| Compound | Space group | Method | Remark | Electron effective mass [mₑ] |
|---|---|---|---|---|
| ZnGeS2 | P3m1 | vdW-DF3-opt1 | - | 0.32 |
| ordered Hg0.125Zn0.875S | P3m1 | PBEsol+U | - | 0.18 |
| ordered GeS1.5Se0.5 | Cm | HSE06+D3(BJ) | - | 0.55 |
| Cu2LuLaO2Se2 | P4mm | r²SCAN+D4 | - | 0.27 |
| ZrTlCsF6 | P312 | r2SCAN | - | 1.34 |
| CdCa2TeO6 | Fm-3m | mBEEF | - | 0.28 |
| ordered AlP0.5As0.5 | P2_1/m | GAM | doubtful | 0.24 |
| InCdScO4 | R3m | r2SCAN | - | 0.27 |
| RhAgS2 | R-3m | r2SCAN | - | 0.30 |
| Zn3Be3S2Se4 | Cm | r2SCAN | - | 0.24 |
| PdCaBaO4 | P2/m | PBEsol | - | 1.77 |
| TlRb2I3 | Immm | r2SCAN | doubtful | 0.48 |